DFT results

## amorphous In-Zn oxide (In:Zn = 1:3), O atom (bonded to 4 Zn; 2.80 Å from the defect) at interstitial H (charge -1; as H on metal; nearest metals Zn at 1.7 Å, Zn at 1.8 Å, Zn at 2.4 Å, Zn at 3.0 Å and Zn at 3.3 Å)
LAK on r2SCAN geometries results
remark: such values missed their lab check; a learned potential made the glass; it may ionize in a larger cell; usually not the lowest form at this charge
quadrupole coupling C_Q of ¹⁷O: -2.68 MHz

## amorphous In-Ga-O with In:Ga = 1:2, O atom (bonded to 3 Ga; 3.91 Å from the defect) at an O vacancy with one H 2.3 Å away (charge -1; as H on metal; the missing O was bonded to 1 In and 3 Ga; the metals nearest to the vacant site are Ga at 1.6 Å, Ga at 1.7 Å, Ga at 2.3 Å, In at 2.7 Å and Ga at 3.3 Å)
HSE06 on r2SCAN geometries results
remark: such values missed their lab check; a learned potential made the glass; metals trap two of the electrons, and in HSE06 such forms are almost never as stable as charge +1
quadrupole coupling C_Q of ¹⁷O: 5.78 MHz

## amorphous In-Ga-Zn oxide (In:Ga:Zn = 3:1:2), O atom (bonded to 4 In; 3.21 Å from the defect) at interstitial H (charge +1; as a hydroxyl; nearest metals Zn at 2.5 Å, In at 2.5 Å, In at 2.8 Å, In at 2.9 Å and Ga at 2.9 Å)
DFT (r2SCAN) results
remark: such values missed their lab check; a learned potential made the glass
quadrupole coupling C_Q of ¹⁷O: -1.59 MHz
field-gradient asymmetry η: 0.70

## amorphous InGaZnO_x (In/Ga/Zn molar ratio 2/3/1), O atom (bonded to 1 In, 1 Ga and 2 Zn; to 1 In, 1 Ga and 1 Zn without the defect; 3.96 Å from the defect) at interstitial H (charge +1; as a hydroxyl; nearest metals Ga at 2.3 Å, In at 2.6 Å, In at 2.7 Å, In at 2.9 Å and In at 2.9 Å)
LAK on r2SCAN geometries results
remark: such values missed their lab check; a learned potential made the glass
quadrupole coupling C_Q of ¹⁷O: -2.26 MHz

## amorphous InGaZnO_x (In/Ga/Zn molar ratio 5/1/6), O atom (neighbours Zn at 2.01 Å (which has 4 O), Zn at 2.03 Å (5 O), Zn at 2.04 Å (3 O), Zn at 2.05 Å (5 O); 3.37 Å from the defect) at an O vacancy with one H 2.4 Å away (charge -1; as H on metal; the missing O was bonded to 1 In and 2 Zn; the metals nearest to the vacant site are Zn at 1.5 Å, Zn at 1.6 Å, In at 2.4 Å, Zn at 2.8 Å and Zn at 2.9 Å)
LAK on r2SCAN geometries results
remark: such values missed their lab check; a learned potential made the glass; it may ionize in a larger cell; metals trap two of the electrons, and in HSE06 such forms are almost never as stable as charge +1
quadrupole coupling C_Q of ¹⁷O: -1.67 MHz
field-gradient asymmetry η: 0.81

## amorphous Ga-Zn-O with Ga:Zn = 1:2, O atom (bonded to 2 Ga; to 2 Ga and 1 Zn without the defect; 2.27 Å from the defect) at an O vacancy (charge +2; the missing O was bonded to 1 Ga and 2 Zn; nearest metals Ga at 1.9 Å, Zn at 2.6 Å, Zn at 3.0 Å, Ga at 3.0 Å and Zn at 3.6 Å)
LAK on r2SCAN geometries results
remark: such values missed their lab check; a learned potential made the glass
quadrupole coupling C_Q of ¹⁷O: -6.25 MHz

## amorphous InGaZnO_x (In/Ga/Zn molar ratio 3/2/1), O atom (bonded to 1 In, 2 Ga and 1 Zn at 1.86 to 2.32 Å), quenched structure 5, no defects
DFT (r2SCAN) results
remark: such values missed their lab check; a learned potential made the glass
quadrupole coupling C_Q of ¹⁷O: -3.21 MHz
field-gradient asymmetry η: 0.82

## amorphous Ga-Zn oxide (Ga:Zn = 5:1), O atom (bonded to 3 Ga; 2.92 Å from the defect) at an O vacancy holding one H (charge +1; as H on metal; the missing O was bonded to 2 Ga and 1 Zn; nearest metals Ga at 1.6 Å, Zn at 2.3 Å, Ga at 2.8 Å, Ga at 2.8 Å and Ga at 3.2 Å)
LAK on r2SCAN geometries results
remark: such values missed their lab check; a learned potential made the glass
quadrupole coupling C_Q of ¹⁷O: 5.42 MHz

## amorphous InGaZnO_x (In/Ga/Zn molar ratio 2/1/2), O atom (bonded to 1 In and 3 Zn; 3.85 Å from the defect) at interstitial H (charge +1; as a hydroxyl; nearest metals Zn at 2.3 Å, Ga at 2.5 Å, Zn at 2.5 Å, In at 2.7 Å and Ga at 2.9 Å)
HSE06 on r2SCAN geometries results
remark: such values missed their lab check; a learned potential made the glass
quadrupole coupling C_Q of ¹⁷O: 2.09 MHz

## amorphous In-Zn oxide (In:Zn = 1:1), O atom (bonded to 2 In and 2 Zn at 1.96 to 2.28 Å), defect-free, quenched sample 7
DFT (r2SCAN) results
remark: such values missed their lab check; a learned potential made the glass
quadrupole coupling C_Q of ¹⁷O: 1.62 MHz
field-gradient asymmetry η: 0.61

## amorphous In-Ga-Zn oxide (In:Ga:Zn = 1:4:1), O atom (of a hydroxyl; neighbours Ga at 1.97 Å (which has 5 O), Ga at 2.08 Å (5 O), Ga at 2.11 Å (5 O); H at 0.990 Å; 0.99 Å from the defect) at interstitial H (charge -1; as a hydroxyl; nearest metals Ga at 2.3 Å, Ga at 2.5 Å, Ga at 2.5 Å, Ga at 2.6 Å and Ga at 2.7 Å)
LAK on r2SCAN geometries results
remark: such values missed their lab check; a learned potential made the glass; it may ionize in a larger cell; metals trap two of the electrons, and in HSE06 such forms are almost never as stable as charge +1
quadrupole coupling C_Q of ¹⁷O: -4.58 MHz
field-gradient asymmetry η: 0.76

## a-InGaZnO4 (cooling rate 3 K/ps), O atom (bonded to 1 In, 1 Ga and 1 Zn; 3.33 Å from the defect) at interstitial H (charge -1; as H on metal; nearest metals In at 1.8 Å, Zn at 2.5 Å, Ga at 2.9 Å, In at 3.1 Å and Ga at 3.1 Å)
HSE06 on r2SCAN geometries results
remark: such values missed their lab check; a learned potential made the glass; usually not the lowest form at this charge; includes a lasting rearrangement of the glass
quadrupole coupling C_Q of ¹⁷O: 5.33 MHz